Simulation summary

Compound	Symmetry	System	Method	Remark	Result
Ta3N5	Cmcm	Pt on Ta's site, on the 8f site with 6 N neighbours at a mean 2.09 Å	DFT-HSE06	a further charge may be stable	highest stable charge state 3 e
stibnite Sb2S3	No. 62	Au at an interstitial site (Au(i))	r2SCAN+rVV10 with HSE06 band edges	a lower state may be missing; a charge may not be stable; a further charge may be stable	highest stable charge state 3 e
InAlP2	No. 115	Cr on the In site (Cr(In))	DD-RSH-CAM	this method missed its lab check	highest stable charge state 0.00 e; lowest charge state that is stable -1 e
rock-salt PbSe	No. 225	K on the Pb site (K(Pb))	DD-RSH-CAM	this method missed its lab check	highest stable charge state 0.00 e; lowest charge state that is stable -1 e
zinc-blende InSb	-	Ca on the In site (Ca(In))	DD-RSH-CAM	a further charge may be stable; this method missed its lab check	highest stable charge state 0.00 e; lowest charge state that is stable -1 e
GaAl7N8	Cm	Br on N's site, an ordered alloy, on the 4b site with 3 Al + 1 Ga neighbours at a mean 1.90 Å	DFT-HSE06	a lower state may be missing	highest stable charge state 2 e; lowest charge state that is stable 0.00 e
ferroelectric SrBi2Ta2O9	-	Ar at an interstitial site (Ar(i))	DFT-HSE06	the carriers may be the host's own; a lower state may be missing; the guest may have taken a host atom's site; this method missed its lab check	highest stable charge state 2 e
ZrSiO4	No. 141	Mo on the Si site (Mo(Si))	DFT-HSE06	-	highest stable charge state 2 e
rhombohedral LiNbO3	No. 161	Er on the Li site (Er(Li))	DFT-HSE06	a further charge may be stable	highest stable charge state 2 e; lowest charge state that is stable 0.00 e
CaF2	Fm-3m	interstitial Pd	r2SCAN with HSE06 band edges	a lower state may be missing; a further charge may be stable; the carriers may be the host's own; a charge may not be stable	highest stable charge state 3 e
Ga3AlP4	No. 215	Sn on the Ga site (Sn(Ga)), ordered alloy	r2SCAN with HSE06 band edges	a further charge may be stable; this method missed its lab check	highest stable charge state 1 e; lowest charge state that is stable 0.00 e
Ga7AlAs8	F-43m	Nb on Al's site, an ordered alloy	DFT-HSE06	-	highest stable charge state 1 e; lowest charge state that is stable 0.00 e
Al4Sb3As	No. 215	C on the Al site (C(Al)), ordered alloy	DFT-HSE06	this method missed its lab check	highest stable charge state 1 e; lowest charge state that is stable -1 e
B4C	No. 8	P at an interstitial site (P(i))	DFT-HSE06	a lower state may be missing; this method missed its lab check	highest stable charge state 3 e; lowest charge state that is stable -3 e
luzonite-type Ga3AlAs4	-	Be on the Al site (Be(Al)), ordered alloy	DD-RSH-CAM	this method missed its lab check	highest stable charge state 0.00 e; lowest charge state that is stable -1 e
MgZnSe2	No. 115	W at an interstitial site (W(i)), ordered alloy	DD-RSH-CAM	a lower state may be missing; a further charge may be stable; this method missed its lab check	highest stable charge state 3 e
GaAlSb2	P-4m2	Mn on Al's site, an ordered alloy	r2SCAN+rVV10 with HSE06 band edges	a further charge may be stable; this method missed its lab check	highest stable charge state 0.00 e; lowest charge state that is stable -1 e
Ge4SeS3	No. 2	Cr on the Ge site (Cr(Ge)), ordered alloy, Wyckoff position 2i with 2 S and 1 Se neighbors at an average distance of 2.48 Å	DFT-HSE06	a charge may not be stable; this method missed its lab check	highest stable charge state 1 e; lowest charge state that is stable -2 e
Mg3CdTe4	No. 215	Cu on the Mg site (Cu(Mg)), ordered alloy	r2SCAN+rVV10 with HSE06 band edges	this method missed its lab check	highest stable charge state 1 e; lowest charge state that is stable -1 e
orthorhombic Sb2Se3	Pnma	P on Se's site, on the 4c site with 3 Sb neighbours at a mean 2.87 Å	r2SCAN+rVV10 with HSE06 band edges	this method missed its lab check	highest stable charge state 1 e; lowest charge state that is stable -1 e
zeta-Nb2O5	-	Ba on the Nb site (Ba(Nb))	DFT-HSE06	-	highest stable charge state 3 e; lowest charge state that is stable -3 e
LiNbO3-type LiTaO3	-	Se on the O site (Se(O))	DD-RSH-CAM	a further charge may be stable	highest stable charge state 4 e; lowest charge state that is stable 0.00 e
galena (PbS)	No. 225	Zr on the Pb site (Zr(Pb))	r2SCAN+rVV10 with HSE06 band edges	a further charge may be stable; this method missed its lab check	highest stable charge state 2 e; lowest charge state that is stable 0.00 e
MgZn3Se4	No. 215	Sb on the Zn site (Sb(Zn)), ordered alloy	DFT-HSE06	a charge may not be stable	highest stable charge state 3 e